Calculated properties

monoclinic TiNb2TaC4 (P2/m, no. 10), neutral Ta antisite on the Nb site (site 2 of 2), supercell size: 32 atoms by r2SCAN meta-GGA -> mean outward shift of the defect site's first shell of neighbours -0.017 Å, largest shift of a host atom 0.017 Å
Heusler LiAg2Sn, neutral Sn antisite on the Ag site, supercell size: 32 atoms by DFT (PBEsol) -> mean outward shift of the defect site's first shell of neighbours 0.103 Å, largest shift of a host atom 0.304 Å
hexagonal WMoSe2Te2 (P-6m2, no. 187), neutral Se antisite on the W site, supercell size: 24 atoms by rVV10 -> mean outward shift of the defect site's first shell of neighbours 0.123 Å, largest shift of a host atom 0.187 Å
hexagonal Ti2SiGe (P-6m2, no. 187), neutral Ge vacancy, supercell size: 36 atoms by DFT (PBEsol) -> mean outward shift of the defect site's first shell of neighbours -0.148 Å, largest shift of a host atom 0.194 Å
cubic dimagnesium stannide, neutral Sn vacancy, supercell size: 24 atoms by DFT (PBEsol) -> mean outward shift of the defect site's first shell of neighbours -0.103 Å, largest shift of a host atom 0.103 Å
trigonal Al2PAs (P3m1, no. 156), neutral P antisite on the As site, supercell size: 36 atoms by DFT (PBE) -> mean outward shift of the defect site's first shell of neighbours -0.064 Å, largest shift of a host atom 0.068 Å
vanadium aluminium carbide MAX phase (P6_3/mmc, no. 194), neutral Al vacancy, supercell size: 32 atoms by r2SCAN meta-GGA -> mean outward shift of the defect site's first shell of neighbours -0.011 Å, largest shift of a host atom 0.069 Å
trigonal Ga2AlPAs2 (P3m1, no. 156), neutral As antisite on the Ga site (next to 4 As), supercell size: 24 atoms by DFT (PBEsol) -> mean outward shift of the defect site's first shell of neighbours 0.130 Å, largest shift of a host atom 0.195 Å
tetragonal Cd4MnTe5 (I-4, no. 82), neutral Te vacancy (next to 4 Cd), supercell size: 30 atoms by DFT (PBEsol) -> mean outward shift of the defect site's first shell of neighbours -0.408 Å, largest shift of a host atom 0.853 Å
trigonal In6P3AsSb2 (P3m1, no. 156), neutral Sb vacancy (site 2 of 2), supercell size: 36 atoms by DFT (PBE) -> mean outward shift of the defect site's first shell of neighbours -0.320 Å, largest shift of a host atom 0.564 Å
tetragonal lithium calcium orthosilicate (Li2CaSiO4) (I-42m, no. 121), neutral Ca antisite on the Li site, supercell size: 32 atoms by r2SCAN meta-GGA -> mean outward shift of the defect site's first shell of neighbours 0.249 Å, largest shift of a host atom 0.251 Å
cristobalite-type boron arsenate, neutral As vacancy, supercell size: 30 atoms by DFT (PBEsol) -> mean outward shift of the defect site's first shell of neighbours -0.419 Å, largest shift of a host atom 0.942 Å
hexagonal TaNbN2 (P-6m2, no. 187), neutral Ta antisite on the Nb site, supercell size: 36 atoms by DFT (PBE) -> mean outward shift of the defect site's first shell of neighbours -0.011 Å, largest shift of a host atom 0.012 Å
cubic ScHfFe4 (F-43m, no. 216), neutral Sc vacancy, supercell size: 24 atoms by DFT (PBEsol) -> mean outward shift of the defect site's first shell of neighbours -0.039 Å, largest shift of a host atom 0.213 Å
trigonal MoSSe (P3m1, no. 156), neutral Se vacancy (site 4 of 4), supercell size: 36 atoms by PBE+D3(BJ) -> mean outward shift of the defect site's first shell of neighbours -0.028 Å, largest shift of a host atom 0.030 Å
Ir4ZnAlB4 (C2/m), neutral Ir vacancy (site 1 of 2), 30-atom cell by DFT (PBEsol) -> mean outward shift of the defect site's first shell of neighbours -0.226 Å, largest shift of a host atom 0.473 Å
monoclinic Pb3Sn2S4Se (Cm, no. 8), neutral Pb vacancy (site 2 of 3), supercell size: 30 atoms by DFT (PBE) -> mean outward shift of the defect site's first shell of neighbours 0.171 Å, largest shift of a host atom 0.287 Å
orthorhombic Sc4AlInN6 (Cmmm, no. 65), neutral Al antisite on the Sc site (site 1 of 2), supercell size: 24 atoms by DFT (PBE) -> mean outward shift of the defect site's first shell of neighbours -0.068 Å, largest shift of a host atom 0.138 Å
tetragonal MgCdHgZnTe4 (I-4, no. 82), neutral Cd antisite on the Mg site, supercell size: 32 atoms by DFT-LDA -> mean outward shift of the defect site's first shell of neighbours 0.019 Å, largest shift of a host atom 0.020 Å
full-Heusler LiPd2Ge, neutral Ge vacancy, supercell size: 32 atoms by r2SCAN meta-GGA -> mean outward shift of the defect site's first shell of neighbours 0.031 Å, largest shift of a host atom 0.048 Å
hexagonal RbAu4In6 (P-6m2, no. 187), neutral Au antisite on the In site (11-fold site), supercell size: 33 atoms by r2SCAN meta-GGA -> mean outward shift of the defect site's first shell of neighbours -0.043 Å, largest shift of a host atom 0.128 Å
TiH (Fm-3m), neutral Ti vacancy, 54-atom cell by r2SCAN meta-GGA -> mean outward shift of the defect site's first shell of neighbours 0.090 Å, largest shift of a host atom 0.090 Å
trigonal CdZn5O6 (P3m1, no. 156), neutral O vacancy (site 1 of 6), supercell size: 36 atoms by DFT (PBE) -> mean outward shift of the defect site's first shell of neighbours -0.166 Å, largest shift of a host atom 0.453 Å
D03 triiron silicide, neutral Fe vacancy (next to 8 Fe), supercell size: 32 atoms by DFT-LDA -> mean outward shift of the defect site's first shell of neighbours 0.000 Å, largest shift of a host atom 0.032 Å